First-principles data

formula	symmetry	method	result
BaNi₅P₂	No. 71	r²SCAN	electron occupation of the 5p subshell per barium atom 6.0; occupied Ba 5p band centre relative to EF -13.23 eV; electron occupation of the 3d subshell per nickel atom 8.9; occupied Ni 3d band centre relative to EF -2.00 eV; electron occupation of the 3p subshell per phosphorus atom 4.0; occupied P 3p band centre relative to EF -5.15 eV
Hf2ZrNi2AuZn3	Amm2	r²SCAN	electron occupation of the 5d subshell per gold atom 9.6; occupied Au 5d band centre relative to EF -5.56 eV; electron occupation of the 3d subshell per zinc atom 9.9; occupied Zn 3d band centre relative to EF -7.41 eV
AcAgMgTe₃	No. 11	r²SCAN+rVV10	electron occupation of the 4d subshell per silver atom 9.9; occupied Ag 4d band centre relative to the VBM -4.38 eV; electron occupation of the 6d subshell per actinium atom 2.0; electron occupation of the 5f subshell per actinium atom 0.5; occupied Ac 5f band centre relative to the VBM -3.05 eV; electron occupation of the 5s subshell per tellurium atom 1.8
C11H5AuCl2F5N	P-1	r²SCAN+rVV10	electron occupation of the 2p subshell per nitrogen atom 3.6; occupied N 2p band centre relative to the VBM -4.98 eV; electron occupation of the 1s subshell per hydrogen atom 0.7; occupied H 1s band centre relative to the VBM -5.79 eV; electron occupation of the 5d subshell per gold atom 9.0; occupied Au 5d band centre relative to the VBM -3.60 eV
Sc₈MnAl₂	No. 71	r²SCAN	electron occupation of the 3d subshell per scandium atom 1.9; occupied Sc 3d band centre relative to EF -1.21 eV; electron occupation of the 3d subshell per manganese atom 5.7; occupied Mn 3d band centre relative to EF -2.68 eV; electron occupation of the 3p subshell per aluminum atom 2.9; occupied Al 3p band centre relative to EF -1.85 eV
Hf₂Ru₅AlB₂	No. 127	r²SCAN	electron occupation of the 2p subshell per boron atom 2.4; occupied B 2p band centre relative to EF -4.04 eV
LaPt₃B	No. 99	r²SCAN	electron occupation of the 2p subshell per boron atom 2.5; occupied B 2p band centre relative to EF -4.64 eV
V2WMo5	I4/mmm	r²SCAN	electron occupation of the 3d subshell per vanadium atom 3.8; occupied V 3d band centre relative to EF -1.80 eV; electron occupation of the 5d subshell per tungsten atom 4.9; occupied W 5d band centre relative to EF -2.88 eV; electron occupation of the 4d subshell per molybdenum atom 5.2; occupied Mo 4d band centre relative to EF -2.62 eV
AgGaCr4Se8	F-43m	r²SCAN	electron occupation of the 4d subshell per silver atom 9.8; occupied Ag 4d band centre relative to the VBM -3.62 eV; electron occupation of the 4s subshell per gallium atom 1.1; occupied Ga 4s band centre relative to the VBM -7.47 eV; electron occupation of the 4p subshell per gallium atom 1.6; electron occupation of the 3d subshell per chromium atom 4.7
La2PdIn2	C2/m	r²SCAN	electron occupation of the 5d subshell per lanthanum atom 2.0; occupied La 5d band centre relative to EF -1.87 eV; electron occupation of the 4f subshell per lanthanum atom 0.1; occupied La 4f band centre relative to EF -1.46 eV; electron occupation of the 4d subshell per palladium atom 9.2; occupied Pd 4d band centre relative to EF -3.41 eV
ZrCuSiAs-type LaZnAsO	No. 129	r²SCAN	electron occupation of the 5d subshell per lanthanum atom 1.3; occupied La 5d band centre relative to the VBM -4.00 eV; electron occupation of the 4f subshell per lanthanum atom 0.2; occupied La 4f band centre relative to the VBM -3.03 eV; electron occupation of the 3d subshell per zinc atom 10; occupied Zn 3d band centre relative to the VBM -7.37 eV
Gd₃SbO₃	No. 12	r²SCAN	electron occupation of the 5d subshell per gadolinium atom 1.4; occupied Gd 5d band centre relative to the VBM -4.77 eV; electron occupation of the 4f subshell per gadolinium atom 7.1; occupied Gd 4f band centre relative to the VBM -5.64 eV; electron occupation of the 5s subshell per antimony atom 1.5; occupied Sb 5s band centre relative to the VBM -9.24 eV
Na₂BiInI₆	No. 146	r²SCAN+rVV10	electron occupation of the 6s subshell per bismuth atom 2.0; occupied Bi 6s band centre relative to the VBM -11.16 eV; electron occupation of the 6p subshell per bismuth atom 2.3; electron occupation of the 5s subshell per indium atom 1.9; occupied In 5s band centre relative to the VBM -3.00 eV; electron occupation of the 5p subshell per indium atom 1.0
AgCuV₂O₆	No. 15	r²SCAN	electron occupation of the 4d subshell per silver atom 9.8; occupied Ag 4d band centre relative to the VBM -2.44 eV; electron occupation of the 3d subshell per copper atom 9.6; occupied Cu 3d band centre relative to the VBM -0.84 eV; electron occupation of the 3d subshell per vanadium atom 3.0; occupied V 3d band centre relative to the VBM -5.06 eV
Ba₃YIrO₆	No. 167	r²SCAN	electron occupation of the 5p subshell per barium atom 5.8; occupied Ba 5p band centre relative to the VBM -12.16 eV; electron occupation of the 4d subshell per yttrium atom 1.3; occupied Y 4d band centre relative to the VBM -3.59 eV; electron occupation of the 5d subshell per iridium atom 7.1; occupied Ir 5d band centre relative to the VBM -2.33 eV
Ba₂HoReO₆	No. 225	r²SCAN	electron occupation of the 2p subshell per oxygen atom 5.0; occupied O 2p band centre relative to EF -4.43 eV
C₁₂H₁₀N₂O₅Pb	No. 9	r²SCAN+rVV10	electron occupation of the 6p subshell per lead atom 0.9; occupied Pb 6p band centre relative to the VBM -2.86 eV; electron occupation of the 2p subshell per carbon atom 2.7; occupied C 2p band centre relative to the VBM -4.98 eV; electron occupation of the 2p subshell per oxygen atom 4.8; occupied O 2p band centre relative to the VBM -3.06 eV
C₄H₂₄B₂MgN₄	No. 18	r²SCAN+rVV10	electron occupation of the 2p subshell per nitrogen atom 4.1; occupied N 2p band centre relative to the VBM -3.89 eV; electron occupation of the 1s subshell per hydrogen atom 0.7; occupied H 1s band centre relative to the VBM -3.48 eV; electron occupation of the 2p subshell per boron atom 2.9; occupied B 2p band centre relative to the VBM -0.80 eV
K₂ZnGeTe₄	No. 121	r²SCAN+rVV10	electron occupation of the 3p subshell per potassium atom 6.0; occupied K 3p band centre relative to the VBM -13.91 eV; electron occupation of the 3d subshell per zinc atom 10; occupied Zn 3d band centre relative to the VBM -6.50 eV; electron occupation of the 4s subshell per germanium atom 1.4; occupied Ge 4s band centre relative to the VBM -8.95 eV
Sc₄NiGa	No. 11	r²SCAN	electron occupation of the 3d subshell per scandium atom 1.9; occupied Sc 3d band centre relative to EF -1.41 eV; electron occupation of the 3d subshell per nickel atom 8.8; occupied Ni 3d band centre relative to EF -2.13 eV; electron occupation of the 4s subshell per gallium atom 1.3; occupied Ga 4s band centre relative to EF -6.37 eV
La₂YBi₃	No. 139	r²SCAN+rVV10	electron occupation of the 6p subshell per bismuth atom 3.8; occupied Bi 6p band centre relative to EF -1.88 eV
Ni₆Zn₂CN	No. 123	r²SCAN	electron occupation of the 3d subshell per nickel atom 8.8; occupied Ni 3d band centre relative to EF -2.00 eV; electron occupation of the 3d subshell per zinc atom 10; occupied Zn 3d band centre relative to EF -7.30 eV; electron occupation of the 2p subshell per carbon atom 3.6; occupied C 2p band centre relative to EF -5.86 eV
BeAlSiO4(OH)	P21/c	r²SCAN	electron occupation of the 3p subshell per aluminum atom 0.7; occupied Al 3p band centre relative to the VBM -4.19 eV; electron occupation of the 1s subshell per hydrogen atom 0.3; occupied H 1s band centre relative to the VBM -5.72 eV; electron occupation of the 3p subshell per silicon atom 0.9; occupied Si 3p band centre relative to the VBM -4.52 eV
ZnMnAl₄Se₈	No. 5	r²SCAN	electron occupation of the 3d subshell per zinc atom 10; occupied Zn 3d band centre relative to the VBM -6.32 eV; electron occupation of the 3d subshell per manganese atom 5.3; occupied Mn 3d band centre relative to the VBM -2.41 eV; electron occupation of the 3p subshell per aluminum atom 1.7; electron occupation of the 4p subshell per selenium atom 4.7
C₁₁H₁₁BrO₂S	No. 9	r²SCAN+rVV10	electron occupation of the 2p subshell per carbon atom 2.8; occupied C 2p band centre relative to the VBM -4.90 eV; electron occupation of the 1s subshell per hydrogen atom 0.6; occupied H 1s band centre relative to the VBM -5.26 eV; electron occupation of the 2p subshell per oxygen atom 4.5; occupied O 2p band centre relative to the VBM -4.00 eV
PdSnSe	No. 29	r²SCAN	electron occupation of the 4p subshell per selenium atom 4.5; occupied Se 4p band centre relative to EF -3.16 eV
TbRu3B2	P6/mmm	r²SCAN	electron occupation of the 5d subshell per terbium atom 2.0; occupied Tb 5d band centre relative to EF -2.40 eV; electron occupation of the 4d subshell per ruthenium atom 7.2; occupied Ru 4d band centre relative to EF -2.62 eV; electron occupation of the 2p subshell per boron atom 2.4; occupied B 2p band centre relative to EF -3.86 eV
SrCdGeS4	Ama2	r²SCAN+rVV10	electron occupation of the 4d subshell per cadmium atom 10; occupied Cd 4d band centre relative to the VBM -7.61 eV; electron occupation of the 4s subshell per germanium atom 1.2; occupied Ge 4s band centre relative to the VBM -9.83 eV; electron occupation of the 4p subshell per germanium atom 2.2; electron occupation of the 3p subshell per sulfur atom 4.9
Ca₃In	No. 194	r²SCAN	electron occupation of the 5s subshell per indium atom 1.6; occupied In 5s band centre relative to EF -5.49 eV; electron occupation of the 5p subshell per indium atom 4.0; occupied In 5p band centre relative to EF -1.40 eV
CaNi₂Si₂	No. 129	r²SCAN	electron occupation of the 3d subshell per nickel atom 8.9; occupied Ni 3d band centre relative to EF -2.34 eV; electron occupation of the 3p subshell per silicon atom 3.2; occupied Si 3p band centre relative to EF -3.43 eV
Y3SnS2	Immm	r²SCAN	electron occupation of the 4d subshell per yttrium atom 2.0; electron occupation of the 5s subshell per tin atom 1.3; occupied Sn 5s band centre relative to EF -7.73 eV; electron occupation of the 5p subshell per tin atom 3.2; occupied Sn 5p band centre relative to EF -2.01 eV; electron occupation of the 3p subshell per sulfur atom 4.7
EuAlSn	No. 194	r²SCAN	electron occupation of the 5s subshell per tin atom 1.2; occupied Sn 5s band centre relative to EF -7.97 eV; electron occupation of the 5p subshell per tin atom 2.9; occupied Sn 5p band centre relative to EF -2.65 eV